First-principles data

orthorhombic Al5P2As2Sb (space group Imm2, no. 44) by B3LYP → theoretical lowest direct bandgap 2.403 eV
orthorhombic ZrNb5 (space group Cmmm, no. 65) by DFT-r2SCAN (remark: doubtful) → electrical resistivity at 300 K 56.1 uOhm cm
BaN6 (space group Fddd), on the lattice of CaN6 by HSE12s → theoretical lowest direct bandgap 5.212 eV
orthorhombic Ru2C (space group Pnnm, no. 58) by RPA@r2SCAN → heat of formation 0.36 eV/atom
tetragonal Hf4NiSi (space group I422, no. 97) by DFT-r2SCAN → electronic DOS in a window of about ±0.2 eV centered on the Fermi energy 1.022 states/eV per atom, intraband plasma frequency ω_p (isotropic average) 3.081 eV, in-plane Drude plasma frequency 2.798 eV, c-axis Drude plasma frequency 3.580 eV, bulk resistivity × MFP, directional mean 15.15 10⁻¹⁶ Ω m², ab-plane ρ × λ 16.18 10⁻¹⁶ Ω m²
tetragonal Zn5Al2S8 (space group I-4m2, no. 119) by DFT-r2SCAN → softest optical mode frequency at q = 0 (negative if unstable) 66.72 cm^-1, average κ_L at 300 K 11.35 W m⁻¹ K⁻¹, lattice thermal conductivity perpendicular to the c axis at 300 K 10.98 W m⁻¹ K⁻¹, κ_ph ∥ c at 300 K 12.08 W m⁻¹ K⁻¹, lattice thermal conductivity (κ_xx + κ_yy + κ_zz)/3 at 300 K with one isotope per element 11.78 W m⁻¹ K⁻¹
tetragonal Hf2PdCu2 (space group I4/mmm, no. 139) by BEEF-vdW → electronic DOS in a window of about ±0.2 eV centered on the Fermi energy 0.972 states/eV per atom
NiAs-type MgSe by DFT-HSE06 → theoretical band gap 3.35 eV; vs lab value: MgSe (zinc blende, F-43m): band gap = 4.05 eV (300 K)
monoclinic Cd3PFI2 (space group Pm, no. 6) by optB88-vdW → average volume per atom 33.6 Å3/atom
tetragonal CaRhCoP2 (space group I-4m2, no. 119) by DFT-PBEsol → bulk modulus 130 GPa
RbAlC2O6 (space group R-3) by AFQMC → cohesive energy 5.681 eV/atom
CsRb3N6I2 (space group P4) by DFT-PBEsol → average high-frequency dielectric constant 2.997, directionally averaged long-wavelength refractive index 1.731, n_e − n_o -0.131